ordered Hf0.5Zr0.5O2 (space group Pc), complex formed by a lanthanum-on-hafnium substitution and a magnesium-on-hafnium substitution (La_Hf–Mg_Hf), polar orthorhombic phase, Hf and Zr in alternate (001) planes, charge 0, spin 1/2, about C1 symmetry, nucleus: La with 8 O at 2.20 to 2.98 Å, part of the defect, 4.46 Å from the atom with the most spin / DD-PBE0 on HSE06 geometries (remark: a lower, rearranged state exists; the isotropic part lacks core polarization) / ¹³⁹La isotropic hyperfine coupling constant: 0.23 MHz / lanthanum-139 axial hyperfine parameter b (with A∥ = a + 2b): 0.50 MHz
bare anatase TiO2(101), reaction Ti* + SiBr4(g) → [1 Si in Ti's place]* + TiBr4(g) at a top Ti atom (originally bonded to 5 O), 1.55 nm² cell / ωB97M-V//r²SCAN+rVV10 (remark: not checked against measurements) / energy change of the conversion reaction: -0.09 eV
a free-standing (100) film of 8 cation layers cut from tetragonal (P42/nmc) ZrO2, indexed on a 3.6 × 3.6 × 5.2 Å cell, with 3 × (O added as a peroxide) on each face per 37 Å² cell / PBEsol on r²SCAN+rVV10 geometries (remark: not checked against measurements; it may have no barrier to the lower form; only metastable) / magnitude of the vacuum-level step across the film: 0.36 eV
beta-Si3N4 (space group P63/m), palladium-on-silicon substitution (Pd_Si), charge -2, spin 1, about Cs symmetry, nucleus: N with 2 Si at 1.66 Å and 1 Pd at 2.05 Å, 2.05 Å from the atom with the most spin / HSE06 / PAW-sphere p spin population of the atom: 0.100 electrons
one F atom on free-standing monolayer h-BN with a Stone-Wales defect, the relaxed defect's two sides differ, and one is called the upper / transition-state theory on HSE06-D3(BJ) on r²SCAN+rVV10 geometries (remark: not checked against measurements; bonds of the sheet break open; the atom heals the defect; rough, by a factor of ten or more; no tunnelling) / lg k (s⁻¹) for through-sheet crossing from the site reached on landing from above, 25 °C: -47.5 / lg k (s⁻¹) for through-sheet crossing from the site reached on landing from above, 400 °C: -14.1
single Al adatom at an A-type step on Al(111) with W in every other edge site / PBEsol (remark: the same calculation in r2SCAN+rVV10 missed its lab check on metal adatoms; the adatom is metastable, as it's lower once it enters or rearranges the surface; probably depends on the cell's size; the added element's arrangement is assumed) / adsorption energy at the step foot, relative to the free atom (negative = bound): -4.154 eV
outward diffusion of S at the Nb(110) surface, 1.6 S atoms/nm², from its most stable site 2.15 to 4.3 Å deep to that up to 2.15 Å deep / BEEF-vdW on rescaled rev-vdW-DF2 geometries (remark: not checked against measurements) / ZPE-uncorrected overall barrier: 1.60 eV
ZrN (space group Fm-3m), He migration by the interstitial mechanism, at the highest saddle for diffusion in three dimensions, He next to 2 Zr and 2 N / r2SCAN / energy ħω of the lower of the two He modes transverse to the diffusion path (frozen lattice): 120 meV / higher vibrational energy ħω of He perpendicular to the migration path (host atoms fixed): 122 meV
beta-Ga2O3 (space group C2/m), sulfur-on-oxygen substitution (S_O), charge +1, spin 1/2, on the O site with 3 Ga at a mean 1.91 Å, about C1 symmetry, nucleus: Ga with 6 O at 1.92 to 2.06 Å, 3.25 Å from the atom with the most spin / PBEsol on HSE06 geometries (remark: this charge is never the stable one) / ⁶⁹Ga nuclear quadrupole coupling eQV_zz/h: 7.88 MHz / Voronoi spin population of the atom: -0.002 electrons
Ge(001) surface with a 2×1 surface unit cell and H termination, reaction Si3H8(g) + H* → Si2H5* + SiH4(g) (exchange with a surface group; the molecule's Si atom gives one of its own H atoms to the leaving group, and takes the surface's) at a surface Ge atom, slab model with a 2.56 nm² lateral cell / transition-state theory on ωB97M-V//r²SCAN+rVV10 (remark: not checked against measurements) / common logarithm of the barrier-crossing frequency per free site, in s⁻¹, from the gas at 1 Torr and 300 °C: -10.5 / common logarithm of the barrier-crossing frequency per free site, in s⁻¹, from the gas at 1 Torr and 400 °C: -8.7 / common logarithm of the barrier-crossing frequency per free site, in s⁻¹, from the gas at 1 Torr and 500 °C: -7.3 / log10(k/s⁻¹) from the adsorbed state at 300 °C: -3.5 / log10(k/s⁻¹) from the adsorbed state at 400 °C: -1.0 / log10(k/s⁻¹) from the adsorbed state at 500 °C: 0.8
amorphous In-Ga-Zn-O (In:Ga:Zn = 1:4:1), Ga atom (bonded to 5 O; 3.28 Å from the defect) at interstitial H (charge -1; as H on metal; nearest metals Ga at 1.5 Å, Ga at 2.6 Å, Ga at 2.6 Å, In at 2.9 Å and Zn at 3.2 Å) / HSE06 on r²SCAN geometries (remark: such values missed their lab check; a learned potential made the glass; usually not the lowest form at this charge; includes a lasting rearrangement of the glass) / ⁷¹Ga quadrupole coupling constant (C_Q): -21.0 MHz
amorphous In-Ga-Zn oxide (In:Ga:Zn = 1:1:4), random atom, defect-free / r²SCAN ΔSCF (remark: not checked against measurements; a learned potential made the glass) / maximum ΔE_B(In 3d) over 12 sites, referenced to the mean for In in the defect-free film: 0.35 eV / In 3d ΔBE spread (1σ over 12 sites): 0.20 eV / ΔE_B(In 3d) relative to the In average in the defect-free film (mean of the 9 sites coordinated to 5 O): -0.03 eV / ΔE_B(In 3d) relative to the In average in the defect-free film (mean of the 3 sites coordinated to 6 O): -0.09 eV / average O 1s chemical shift from the mean oxygen binding energy in the defect-free film (48 sites): -0.03 eV / ΔBE(O 1s) relative to the O mean in the defect-free film (min of 48 sites): -0.64 eV
NbN (space group P-6m2), tin diffusion by exchange with a vacancy, occupying the Nb lattice site, associated with a missing Nb atom / optB86b-vdW on r²SCAN geometries (remark: the same calculation in r2SCAN missed its lab check) / activation energy of diffusion at a fixed vacancy concentration: 2.84 eV
orthorhombic Pmc2₁ MgZnO2 with Al at 1.3×10²¹ cm⁻³ on 6.25% of Mg sites, neutral dopants arranged periodically in an ordered alloy, fixed undoped r2SCAN cell, without spin-orbit interaction / TASK on r²SCAN geometries (remark: the same calculation in HSE06 missed its lab check) / E_F − E_V: 4.675 eV / optical band gap widening: 0.908 eV / m*_opt (electrons): 0.516 m_0 / unscreened plasma energy ħω_p: 1.88 eV
aqueous-phase scission of the silicon–oxygen bond in Si(GeH3)3-OH (a molecular model for SiGe) by HF, 3 additional explicit water molecules, 1 M etchant, associative mechanism / ωB97M-V/C-PCM//B3LYP-D4 (remark: this method missed its lab check) / effective activation Gibbs energy at 25 °C (maximum rise above the lowest preceding minimum, reactants included): 70.7 kJ mol⁻¹ / log10 k (Eyring, per bond, k in s⁻¹, 25 °C, 1 M etchant): 0.4
amorphous In-Ga-Zn-O (In:Ga:Zn = 4:2:3), O vacancy holding one H (charge 0; as H on metal; the missing O was bonded to 3 In; nearest metals In at 2.0 Å, In at 2.0 Å, In at 2.3 Å, Zn at 2.8 Å and Zn at 3.0 Å) / HSE06 on r²SCAN geometries (remark: not checked against measurements; a learned potential made the glass; it may ionize in a larger cell; this form is never the stable one in HSE06) / rms width of the whole ESR spectrum from In, Ga and H hyperfine coupling: 47.4 mT / residual In, Ga and H hyperfine-induced ESR width without the dominant nucleus (SD of the full spectrum about its centre): 29.2 mT / normalized participation ratio of the spin density (~170-atom cell): 0.048